We ran r2SCAN meta-GGA on SrAg3Pd4O12 in Im-3 and found that its magnetisation μ0M is 0.028 T and its electron spin polarisation at εF is 2 %.

We ran r²SCAN+U+rVV10 shifted to the HSE06 gap on trigonal cesium uranium vanadium chloride CsUVCl6 in P312 and found that its static index of refraction (electronic only) is 1.66, its electronic part of the relative permittivity (εel) is 2.76, its n at 589 nm is 1.69, its Δn(λ → ∞) is 0.029, its birefringence at 589 nm is 0.038 and its Abbe number is 23.

We ran r2SCAN meta-GGA on Zr4Ru2In5 in P2/m and found that its elastic constant C11 is 157 GPa, its elastic constant C12 is 58.7 GPa, its elastic constant C13 is 70.6 GPa, its elastic constant C22 is 179 GPa, its elastic constant C23 is 67.9 GPa and its elastic constant C33 is 174 GPa.

We ran r2SCAN meta-GGA on tetragonal terbium silver chromium oxide TbAgCr2O8 in I-4m2 and found that its electron density-of-states effective mass is 1.5 m0, its conduction band effective density of states Nc at room temperature is 4.8e+19 cm⁻³, its energy separation to the next conduction band is 0.16 eV, its hole effective mass mp* is 3.8 m0, its hole density-of-states effective mass is 3.1 m0 and its hole effective density of states (Nv) at room temperature is 1.4e+20 cm⁻³.